Compound; Space group; Method; Result
Ca2FePt4Ge3; P-4m2; r2SCAN; crystallographic density Dx 10.3 g/cm^3
SrCaPdAu; Amm2; r2SCAN; g(EF) 0.40 per eV per atom
KGaUCl6; P-31c; r²SCAN+U; "mean Bader effective charge QB of K 0.89 e; mean Bader effective charge QB of Ga 0.77 e; mean Bader effective charge QB of U 2.44 e; mean Bader effective charge QB of Cl -0.68 e"
RbKH2Br4; I422; r²SCAN+rVV10; "K quadrupolar coupling constant CQ (absolute value) 0.668 MHz; highest zero-field quadrupole resonance frequency of the K nuclei 0.334 MHz; principal EFG component Vzz at the H site 0.49 ×10²¹ V/m²; EFG asymmetry parameter η at the H site 0.03; H quadrupolar coupling constant CQ (absolute value) 0.034 MHz; highest zero-field quadrupole resonance frequency of the H nuclei 0.026 MHz"
La3Rh2Pd2Ge4; Immm; r2SCAN; "La 5d partial density of states at the Fermi level per eV per La atom 0.59; La 4f partial density of states at the Fermi level per eV per La atom 0.093; Rh 4d partial density of states at the Fermi level per eV per Rh atom 0.53; Pd 4d partial density of states at the Fermi level per eV per Pd atom 0.34; Ge 4s partial density of states at the Fermi level per eV per Ge atom 0.028; Ge 4p partial density of states at the Fermi level per eV per Ge atom 0.56"
FeAlF6; P-31c; r²SCAN+U; highest spin moment in any atom-centred sphere 4.13 μ_B
ScZr2Ti; Pmmn; r2SCAN; net magnetic moment μ 0.00 μB/atom
CaPdIO6; P-31c; HSE06; magnitude of the largest Pd magnetic moment within atomic spheres 0.58 μ_B